DFT results

Task: estimate the hybrid DFT (HSE06) result for Zr_La in magnesium lanthanum iridium germanide MgLaIr2Ge2 (P-3m1, #164) (substitution level 1/6).
Answer: electronic density of states near the Fermi level (within about 0.4 eV) 0.501 states/eV per atom

Q: What does r2SCAN+D3(BJ) give for Al_Zn in cadmium mercury zinc sulfide CdHg2ZnS4 (R3m, #160) (substitution level 1/4)?
A: The theoretical largest Eg near the Fermi energy is 0.544 eV and the theoretical HOMO-LUMO gap is 0.000 eV.

Task: estimate the hybrid DFT (HSE06) result for a (010) slab of titanium cobalt phosphide TiCoP (Pnma, #62) (film thickness 5.3 Å).
Answer: work function 4.28 eV

Task: estimate the WC result for the intermetallic RhPt2Zn(100) surface (I4/mmm, #139) (film thickness 5.8 Å) (remark: doubtful: it includes the strain energy of another functional's geometry).
Answer: specific surface energy 2.28 J m-2

Q: What does hybrid DFT (HSE06) give for a neutral Cs vacancy in CsNa2As (Pmmn) (32-atom cell)?
A: The theoretical largest Eg near the Fermi energy is 0.773 eV and the theoretical HOMO-LUMO gap is 0.000 eV.

Task: estimate the WC result for CsKMnCl4Br2 (I-4m2) (remark: doubtful: it includes the strain energy of another functional's geometry).
Answer: formation energy from the elements -1.60 eV/atom

Q: What does SevenNet-l3i5 (machine-learned potential) give for the palladium platinum germanide PdPtGe (P3m1, #156) (remark: doubtful: it relaxed to a cell whose proportions differ from the given one's by over 8%)?
A: The c44 is 24.85 GPa, the νH is 0.423, the speed of sound (longitudinal, polycrystalline) is 3.214 km/s, the transverse wave speed cT in a polycrystalline solid is 1.176 km/s and the Debye temperature (elastic) is 157.7 K.

Q: What does hybrid DFT (HSE06) give for Ni substituting for Co in ScHfRuCo (F-43m) (1 in 8) (remark: doubtful: the cells may be in different spin or electronic states, so their differences needn't come from the stated change)?
A: The electronic density of states near the Fermi level (within about 0.4 eV) is 0.339 states/eV per atom and the cell spin magnetic moment is 3.916 Bohr magnetons.

Q: What does DFT (PBEsol) give for neutral Zn_i in sodium calcium zinc oxide Na2CaZn2O4 (C2/m, #12) (calculated in a cell of 27 atoms)?
A: The theoretical largest Eg near the Fermi energy is 1.502 eV and the theoretical HOMO-LUMO gap is 1.502 eV.

Task: estimate the HISS+SOC result for the intermetallic LiScPdSn(110) surface (F-43m, #216) (film thickness 11.4 Å).
Answer: theoretical Eg 0.00 eV

Q: What does hybrid DFT (HSE06) give for a two-dimensional structure of hafnium tin sulfide Hf2SnS6?
A: The theoretical largest Eg near the Fermi energy is 1.693 eV and the theoretical HOMO-LUMO gap is 1.693 eV.

Q: What does DFT (PBEsol) give for the hafnium zirconium nitride Hf2Zr2N3 (C2/m, #12)?
A: The lowest zone-center optical phonon frequency (negative if imaginary) is 128.1 cm-1.

Task: estimate the SevenNet-l3i5 (machine-learned potential) result for a neutral Ge-on-Si antisite (3-fold site) in Si8C7Ge (F-43m) (64-atom cell, from the pure elements).
Answer: ΔEf 1.14 eV

Q: What does DFT (PBEsol) give for the intermetallic IrNi5(10-10) surface (P-62m, #189) (film thickness 11.3 Å)?
A: The net magnetization is 0.65 μ_B/atom.

Q: What does rev-vdW-DF2 give for Sc8Si3Te4Se (R-3m, #166)?
A: The electronic density of states near the Fermi level (within about 0.4 eV) is 0.357 states/eV per atom.

Q: What does DFT (PBEsol) give for a thin film exposing the (010) face of magnesium cadmium selenide MgCd4Se5 (parent-cubic {110} orientation, thickness of about 9 Å, with replacement of the outermost selenium by tellurium)?
A: The E_vac − E_VBM is 5.32 eV.

Task: estimate the HSEsol result for the (10-10) surface of ZrPd4Al3 (R-3m) (3.8 Å film).
Answer: work function 3.86 eV

Q: What does hybrid DFT (HSE06) give for the (10-10) surface of Y2Zn6Ge3 (P-62m) (6.5 Å film)?
A: The electronic density of states near the Fermi level (within about 0.2 eV) is 0.345 states/eV per atom.

Q: What does DFT (r2SCAN) give for NbIrB3 (Cmcm)?
A: The volume per atom is 9.6 Å³/atom.

Q: What does DFT (r2SCAN) give for intermetallic TaNbIn (I4mm, #107)?
A: The electronic density of states near the Fermi level (within about 0.4 eV) is 0.736 states/eV per atom.

Q: What does hybrid DFT (HSE06) give for a (100) slab of francium gallium sulfide FrGaS2 (C2/c, #15) (film thickness 10.3 Å)?
A: The theoretical Eg is 3.36 eV.

Q: What does hybrid DFT (HSE06) give for neutral V_Sn in SnSi3Ge4 (Fmm2, #42) (32-atom cell, μi = μi(pure element)) (remark: doubtful: it includes the strain energy of another functional's geometry)?
A: The ΔEf is 3.17 eV.

Task: estimate the DFT (PBEsol) result for Ti substituting for W in W2RhCo (I4/mmm) (1 in 16).
Answer: electronic density of states near the Fermi level (within about 0.4 eV) 0.659 states/eV per atom

Q: What does DFT-LDA give for the intermetallic Ni3Sn2(10-11) surface (R-3m, #166) (film thickness 4.4 Å) (remark: doubtful: it includes the strain energy of another functional's geometry)?
A: The specific surface energy is 1.40 J m-2.

Task: estimate the hybrid DFT (HSE06) result for a (110) slab of zirconium ruthenium antimonide ZrRuSb (F-43m, #216) (film thickness 11.1 Å).
Answer: theoretical Eg 0.00 eV

Q: What does SevenNet-0 (machine-learned potential) give for Au8ZnAl2 (P-1)?
A: The volume per atom is 17.7 Å³/atom.

Task: estimate the DFT (PBEsol) result for Sr2CuO2Br (R-3m).
Answer: theoretical Eg 2.39 eV

Q: What does DFT (PBEsol) give for NbRu5 (Cmmm)?
A: The lowest zone-center optical phonon frequency (negative if imaginary) is 122.4 cm-1.

Task: estimate the DFT (PBEsol) result for the (11-20) surface of BaLaAu4 (P6/mmm) (9.5 Å film).
Answer: electronic density of states near the Fermi level (within about 0.2 eV) 0.547 states/eV per atom

Task: estimate the DFT-LDA result for intermetallic TiNiAl5 (P4/mmm, #123).
Answer: electronic density of states near the Fermi level (within about 0.4 eV) 0.492 states/eV per atom

Q: What does vdW-DF2 give for a two-dimensional structure of tantalum tungsten rhenium sulfide TaWReS6 (Cm, #8) (2L)?
A: The cleavage energy is 0.31 J m-2.

Task: estimate the HISS result for the (100) surface of FePd6Zn5 (C2/m) (19.6 Å film).
Answer: electronic density of states near the Fermi level (within about 0.2 eV) 0.217 states/eV per atom, DOS spin polarization near EF 10.05 % and largest on-site spin moment 3.630 Bohr magnetons